Computed values

1. AgCuIn2S4 (#121): PBEsol Hill shear modulus 21.17 GPa, Young's modulus (Voigt–Reuss–Hill average) 57.71 GPa, elastic constant C11 87.57 GPa, elastic constant C12 64.34 GPa, elastic constant C13 60.89 GPa, elastic constant C33 84.55 GPa
2. LuO6SbSr2 (#12): SevenNet-0 (machine-learned potential) Hill shear modulus 69.43 GPa, Young's modulus (Voigt–Reuss–Hill average) 178.5 GPa, Poisson's ratio from the Hill-averaged bulk and shear moduli 0.285, longitudinal wave velocity of the polycrystalline aggregate 5.867 km/s, transverse sound velocity vt of the polycrystalline aggregate 3.217 km/s, Debye temperature from elastic constants 442.4 K
3. MgAgAl (Cmcm): EAM (force field) Hill shear modulus 13.64 GPa, Young's modulus (Voigt–Reuss–Hill average) 38.13 GPa, Poisson's ratio from the Hill-averaged bulk and shear moduli 0.398, longitudinal wave velocity of the polycrystalline aggregate 4.236 km/s, transverse sound velocity vt of the polycrystalline aggregate 1.745 km/s, Debye temperature from elastic constants 217.8 K
4. BaIKO6Sr (#146): PBEsol Hill shear modulus 22.22 GPa, Young's modulus (Voigt–Reuss–Hill average) 57.51 GPa, elastic constant C11 73.89 GPa, elastic constant C12 20.35 GPa, elastic constant C13 36.04 GPa
5. Mg2CdZnO4 (P-4m2): PET-OMat-S+D3(BJ) (machine-learned potential) Hill shear modulus 35.13 GPa, Young's modulus (Voigt–Reuss–Hill average) 95.77 GPa, elastic constant C11 183.5 GPa, elastic constant C12 61.75 GPa, elastic constant C13 105.5 GPa, elastic constant C33 137.8 GPa
6. ScInS2 (P63/mmc): PET-OMAD-S (machine-learned potential) Hill shear modulus 30.63 GPa, Young's modulus (Voigt–Reuss–Hill average) 76.96 GPa, structural energy difference relative to the R3m form -14.33 meV per atom, Poisson's ratio from the Hill-averaged bulk and shear moduli 0.256, longitudinal wave velocity of the polycrystalline aggregate 4.643 km/s, transverse sound velocity vt of the polycrystalline aggregate 2.658 km/s
7. KNbO6Y2 (#12): PBEsol Hill shear modulus 54.77 GPa, Young's modulus (Voigt–Reuss–Hill average) 141.8 GPa, Poisson's ratio from the Hill-averaged bulk and shear moduli 0.294, longitudinal wave velocity of the polycrystalline aggregate 6.176 km/s, transverse sound velocity vt of the polycrystalline aggregate 3.336 km/s
8. HfMo3Ga2C2 (P3m1): SevenNet-l3i5 (machine-learned potential) Hill shear modulus 59.69 GPa, Young's modulus (Voigt–Reuss–Hill average) 159.8 GPa, elastic constant C11 230.8 GPa, elastic constant C12 110.2 GPa, elastic constant C13 140.3 GPa, elastic constant C33 244.1 GPa
9. BrCdF2K (#123): PET-MAD-S 1.6 (machine-learned potential) Hill shear modulus 17.56 GPa, Young's modulus (Voigt–Reuss–Hill average) 46.84 GPa, elastic constant C11 104.3 GPa, elastic constant C12 41.56 GPa, elastic constant C13 19.46 GPa, elastic constant C33 69.61 GPa
10. Ge4S2Se3Sn (#160): PET-OMat-S (machine-learned potential) Hill shear modulus 19.85 GPa, Young's modulus (Voigt–Reuss–Hill average) 49.92 GPa, elastic constant C11 77.76 GPa, elastic constant C12 22.08 GPa, elastic constant C13 25.93 GPa, elastic constant C33 32.92 GPa
11. Pd2Si4TiZr (#99): PET-OMAD-S (machine-learned potential) Hill shear modulus 77.95 GPa, Young's modulus (Voigt–Reuss–Hill average) 195.8 GPa, elastic constant C11 222.2 GPa, elastic constant C12 131.0 GPa, elastic constant C13 81.27 GPa, elastic constant C33 190.2 GPa
12. ScPO4 (Cmmm): MACE-MPA-0 (machine-learned potential) Hill shear modulus 123.9 GPa, Young's modulus (Voigt–Reuss–Hill average) 310.0 GPa, Poisson's ratio from the Hill-averaged bulk and shear moduli 0.251, longitudinal wave velocity of the polycrystalline aggregate 9.669 km/s, transverse sound velocity vt of the polycrystalline aggregate 5.576 km/s, Debye temperature from elastic constants 863.7 K